bare rutile TiO2(110), C atom (in C3H9Si; bonded to 3 H and Si; C-Si 1.86 Å; one of 2 alike) of reacted SiMe3Cl (split into C3H9Si (on O) and Cl (on Ti)), coverage 0.87 per nm² / PBEsol ΔSCF on r2SCAN+rVV10 geometries (remark: not checked against measurements; other products may be lower) / core-level C 1s binding-energy shift (relative to C bonded to 3 H and Si in gaseous SiMe3Cl) -1.03 eV
near-interface trivalent silicon (two Si back bonds, one O back bond), HfSiO4 on Si(001), 0.6 Å into the Si from interface 2, the lower (001) face of Si against HfSiO4, total charge 0, reaction: Si-Cl + H2O → Si-OH + HCl / HISS (remark: one path at one site in one model; more than one step, with one saddle converged; not checked against measurements) / energy of the transition state relative to the neutral passivated site alone and H2O in the gas 0.79 eV
clean AlN(11-20) slab, neutral Zn atom on Al's site, A_cell = 1.07 nm² / r2SCAN+rVV10 (remark: its k-points omit Γ, so the gap may be too wide) / highest occupied level of the slab (with Zn in the top atomic layer, relative to vacuum) -5.77 eV / lowest unoccupied level of the slab (with Zn in the top atomic layer, relative to vacuum) -5.12 eV / highest occupied level of the slab (with Zn in the second atomic layer, relative to vacuum) -5.86 eV / lowest unoccupied level of the slab (with Zn in the second atomic layer, relative to vacuum) -5.35 eV
amorphous oxide of In and Ga in the atomic ratio 1:2, Ga atom (with a share of the trapped electrons; neighbours O at 1.84, 1.95 and 2.05 Å; nearest metal Ga at 2.63 Å; 1.49 Å from the defect) at an O vacancy (charge 0; the missing O was bonded to 3 Ga; nearest metals Ga at 1.5 Å, Ga at 1.5 Å, Ga at 2.4 Å, Ga at 3.0 Å and Ga at 3.0 Å) / HSE06 on r2SCAN geometries (remark: such values missed their lab check; a learned potential made the glass) / quadrupole coupling C_Q of ⁷¹Ga -33.9 MHz / field-gradient asymmetry η 0.43
Ti(cyclo[CCHCHCHCH])Cp adsorbed on Si/Ti-terminated C54-TiSi2(131) (axes a < b < c) / RPBE//rev-vdW-DF2 (remark: the same calculation in rev-vdW-DF2 missed its lab check; an adsorbate's ring lies on the surface, and has nearly left its metal) / formation energy (against Ti(s), CH4(g) and H2(g)) 10.74 eV
alpha-Al2O3 (R-3c, rhombohedral), Pd on the Al site, charge 0, spin 1/2, about C1 symmetry, nucleus: O with 3 Al at 1.82 to 1.96 Å and 1 Pd at 2.14 Å, 2.14 Å from the atom with the most spin / r2SCAN on HSE06 geometries (remark: in a test radical the isotropic part was over 25% off the all-electron value) / isotropic ¹⁷O hyperfine coupling a -80.3 MHz / axial ¹⁷O hyperfine coupling b (A∥ = a + 2b) -26.1 MHz
H_i defect in amorphous Al-Sn-Zn oxide, cation ratio Al:Sn:Zn = 1:2:4, charge -1, hydroxyl configuration, O coordinated to Al at 1.92 Å and Zn at 1.97 Å, second-nearest O to H at 1.66 Å / r2SCAN (remark: a learned potential made the glass; this method's wavenumbers just missed their lab check) / harmonic O-H stretch wavenumber 3291 cm-1 / O-H bond length 0.983 Å / Bader charge of H 0.60 e
Sr-doped polar orthorhombic Hf0.5Zr0.5O2 (Pca2₁) with Sr on 3.12% of cation sites and charge-compensating vacancies on 1.56% of O sites, epitaxially strained to the (001) plane of the polar phase at -1% biaxial strain, in its own lowest-energy orientation, single Zr16Hf15SrO63 SQS / r2SCAN+rVV10 / effective coordination number of O 3.4 / mean bond length of O 2.129 Å
monoclinic HfO2 (P21/c), vacancy of Hf next to a vacancy of O, on the O site with 3 Hf neighbours at a mean 2.08 Å, net spin 1 μB at charge -1 and 0 μB at charge -2 / HISS (remark: one charge is never the lowest (negative U); such barriers missed their lab check, and real ones can be far lower) / classical capture barrier from the configuration-coordinate curves (electron capture at charge -1) 1.21 eV / Marcus capture barrier (electron capture at charge -1) 1.09 eV
polar orthorhombic (Pca21) ZrO2 with Si on 6.25% of the cation sites and Ce on 6.25% of the cation sites, stress-free, one quasi-random Zr28Si2Ce2O64 cell / HSE06 on r2SCAN+rVV10 geometries (remark: not checked against measurements) / calculated band gap (counting any defect levels) 3.9 eV
Nb (Im-3m, cubic), randomly placed interstitial C atoms, N_defects/N_sites = 6.0/100 / r2SCAN on PBEsol geometries / density of states at the Fermi level 1.1 states/(eV atom)
wet-etch acid hydrolysis of the Si-C bond of SiF3-CH2NH2 by H3O⁺ in water (cluster model of a low-κ film as made or after plasma), 3 additional explicit water molecules, 1 M etchant, associative mechanism / DLPNO-CCSD(T)/CBS//B3LYP-D4 plus ωB97M-V/SMD solvation (remark: this method missed its lab check; the change with temperature is unreliable) / log10 of the Eyring rate per bond in s⁻¹ (80 °C, 1 mol/L of etchant) -7.0 / log10 of the Eyring rate per bond in s⁻¹ (160 °C, 1 mol/L of etchant) -3.5